Calculated properties

* HgCdS₂ [Cm], Cu_Cd (site 2 of 3), 1 of 9 replaced: DFT (PBE) (remark: doubtful) net spin moment of the cell 0.252 μB, largest spin moment on one atom 0.088 μB
* Ba₃In₂O₆ [I4/mmm], F_O (next to 1 In), 8.33% F-doped: DFT (PBE) (remark: doubtful) net spin moment of the cell 0.105 μB, largest spin moment on one atom 0.046 μB
* carbon, B_C in a sheet, 12.5% B-doped: r2SCAN meta-GGA (remark: doubtful) net spin moment of the cell 0.167 μB, largest spin moment on one atom 0.043 μB
* M'-yttrium tantalate, V_Y⁰, cell size N_atoms = 24: DFT (PBEsol) net spin moment of the cell 3.001 μB, largest spin moment on one atom 0.462 μB
* Cd₃Zn₃S₅Se [P3m1], Bi_S (site 3 of 5), 1 of 15 replaced: MS2 (remark: doubtful: the moment doesn't fit the electron count, so bands are partly filled on this k-mesh) net spin moment of the cell 0.758 μB, largest spin moment on one atom 0.154 μB
* GeSi₂N₄ [Cc], Cr_Ge, 1 of 4 replaced: DFT (PBE) net spin moment of the cell 2 μB, largest spin moment on one atom 1.705 μB
* CuPt-ordered Ga2PAs [R3m], Si substituting for Ga (next to 1 As and 3 P), 25% Si: DFT (PBEsol) (remark: doubtful) net spin moment of the cell 0.119 μB, largest spin moment on one atom 0.019 μB
* HfZr₄O₁₀ [I4/mmm], Y_Zr (site 1 of 2), 25% Y-doped: DFT-LDA (remark: doubtful) net spin moment of the cell 0.397 μB, largest spin moment on one atom 0.097 μB
* K₃NbO₈ [I4̄2m], Ca_K (12-fold site), 16.7% Ca-doped: DFT (PBEsol) net spin moment of the cell 1 μB, largest spin moment on one atom 0.235 μB
* half-Heusler ScNiSb, Scᵢ⁰, cell size N_atoms = 24: r2SCAN meta-GGA (remark: doubtful: the moment doesn't fit the electron count, so bands are partly filled on this k-mesh) net spin moment of the cell 1.725 μB, largest spin moment on one atom 0.438 μB
* InGa₂AlAs₄ [Pm], V_As⁰ (next to 3 Ga and 1 In), cell size N_atoms = 32: DFT (PBE) (remark: doubtful) net spin moment of the cell 0.164 μB, largest spin moment on one atom 0.013 μB
* Pt3ZnO6 [Cmmm], neutral Pt vacancy (4-fold site), 30-atom cell: r2SCAN meta-GGA net spin moment of the cell 2.001 μB, largest spin moment on one atom 0.264 μB
* hexagonal antiperovskite BiBa3N, Al replacing Bi, 16.7% Al doping: DFT (PBEsol) net spin moment of the cell 1.999 μB, largest spin moment on one atom 0.164 μB
* platinum, Ni_Pt, 12.5% Ni-doped: LAK (remark: doubtful) net spin moment of the cell 4.117 μB
* Si6GeC5 [P31m], neutral H interstitial, 36-atom cell: r2SCAN meta-GGA net spin moment of the cell 1 μB, largest spin moment on one atom 0.153 μB
* potassium tantalate [Pm3̄m], V_O⁰, cell size N_atoms = 35: r2SCAN meta-GGA (remark: doubtful: the moment doesn't fit the electron count, so bands are partly filled on this k-mesh) net spin moment of the cell 1.331 μB, largest spin moment on one atom 0.137 μB
* LiMnNbO₄ [P4₃22], Li_Mn⁰, cell size N_atoms = 28: r2SCAN meta-GGA net spin moment of the cell 14 μB, largest spin moment on one atom 4.464 μB
* Al₃B₂P₂As₃ [R3m], Si_P (next to 1 B), 1 of 6 replaced: HSE06 hybrid DFT (remark: doubtful) net spin moment of the cell 0.000 μB, largest spin moment on one atom 0.000 μB
* β-bismuth monoiodide, Sn_Bi (5-fold site), 1 of 12 replaced: PBE+D3(BJ) (remark: doubtful) net spin moment of the cell 0.496 μB, largest spin moment on one atom 0.093 μB
* GeSi₅ [Imm2], Mg_Si (next to 2 Ge and 2 Si), 1 of 25 replaced: DFT (PBE) (remark: doubtful: the moment doesn't fit the electron count, so bands are partly filled on this k-mesh) net spin moment of the cell 0.706 μB, largest spin moment on one atom 0.062 μB
* Al₄Te₂SeS [P3m1], Sn_Al (site 2 of 4), 1 of 16 replaced: DFT (PBEsol) (remark: doubtful) net spin moment of the cell 0.000 μB, largest spin moment on one atom 0.000 μB
* NaLiTa₂O₆ [R3], Mo_Ta (site 1 of 2), 1 of 8 replaced: DFT (PBE) (remark: doubtful) net spin moment of the cell 0.333 μB, largest spin moment on one atom 0.228 μB
* AlB5N6 [R3], neutral N vacancy (site 1 of 4), 48-atom cell: PW91 net spin moment of the cell 1 μB, largest spin moment on one atom 0.144 μB
* LiAg₃I₄ [P4̄3m], Pd_Li, 1 of 4 replaced: HSE03 (remark: doubtful) net spin moment of the cell 1 μB